DFT results

* La6FePd2 [P21/c]: r2SCAN meta-GGA magnetic moment on the iron atom 0.52 μ_B
* FeNi5Al2 [Pbam]: r2SCAN meta-GGA magnetic moment on the iron atom 2.91 μ_B, magnetic moment on the aluminum atom -0.04 μ_B
* Mn2ZrAl [Fm-3m]: r2SCAN meta-GGA magnetic moment on the manganese atom 3.37 μ_B, magnetic moment on the zirconium atom -0.61 μ_B, magnetic moment on the aluminum atom -0.12 μ_B
* Pu2RuAg [P4/mmm]: r2SCAN meta-GGA magnetic moment on the plutonium atom 4.98 μ_B, magnetic moment on the ruthenium atom -0.62 μ_B, magnetic moment on the silver atom 0.09 μ_B
* LiCaMoF6 [P42nm]: r2SCAN+U magnetic moment on the molybdenum atom 1.76 μ_B
* Ag2NiNpO6 [R-3]: r2SCAN+U magnetic moment on the silver atom -0.15 μ_B, magnetic moment on the nickel atom 1.59 μ_B, magnetic moment on the neptunium atom 0.32 μ_B, magnetic moment on the oxygen atom -0.12 μ_B
* Na2AgCrCl6 [P21/c]: r2SCAN+U magnetic moment on the chromium atom 2.78 μ_B
* K2ReF6 [P42/mnm]: r2SCAN meta-GGA magnetic moment on the rhenium atom 1.49 μ_B
* Fe2Ni2PdPt2 [C2/m]: r2SCAN meta-GGA magnetic moment on the iron atom 3.24 μ_B, magnetic moment on the nickel atom 0.85 μ_B, magnetic moment on the palladium atom 0.29 μ_B, magnetic moment on the platinum atom 0.39 μ_B
* ZrNi4Sb [F-43m]: r2SCAN meta-GGA magnetic moment on the zirconium atom -0.09 μ_B, magnetic moment on the nickel atom 0.35 μ_B, magnetic moment on the antimony atom 0.04 μ_B
* Sr4Cu [I4/m]: r2SCAN meta-GGA magnetic moment on the copper atom 0.04 μ_B
* YbTcO3 [R3c]: r2SCAN meta-GGA magnetic moment on the ytterbium atom 0.52 μ_B, magnetic moment on the technetium atom 1.47 μ_B, magnetic moment on the oxygen atom 0.12 μ_B